Calculated properties

Al6GaAg2(100) surface (C2/m, #12), 4.2 Å film by r2SCAN → mean distance to the closest neighbouring atom 2.819 Å, slab thickness between the outermost nuclei 2.824 Å, minimum interatomic distance 2.798 Å
B11 AuTi (P4/nmm, #129), Ga_Ti, 1 in 16 by PBEsol → substitutional energy 0.58 eV
ordered In0.125Ga0.875P (I-4m2, #119) by GW (G0W0@r2SCAN) → theoretical max. energy gap near EF 2.221 eV, theoretical energy gap between occupied and unoccupied states 2.221 eV
Al2LaBaGe2 (P-3m1, #164) by vdW-DF3-opt1 → average DOS within approximately ±0.4 eV of the Fermi level 0.460 states/eV per atom
TiSr5BaO8 (Immm, #71), far pair by CAM-B3LYP → theoretical max. energy gap near EF 7.212 eV, theoretical energy gap between occupied and unoccupied states 7.212 eV
GaInS3 (P61, #169), Hf_In, 1 in 6 by LDA (remark: doubtful: the moment doesn't fit the electron count, so bands are partly filled on this k-mesh) → net spin magnetic moment per cell 0.874 μB, maximum atom-resolved spin moment 0.235 μB
PtBa2Si (Amm2, #38), Rb_Ba (next to 6 Ba, 3 Pt and 4 Si), 1 in 16 by LDA (remark: doubtful: it includes the strain energy of another functional's geometry) → substitutional energy 1.06 eV
Pt3IrLa2Si4 (P-4m2, #115), neutral La_Pt (4-fold site), 40-atom cell, from the pure elements by HSE06 (remark: doubtful: it includes the strain energy of another functional's geometry) → formation enthalpy 3.58 eV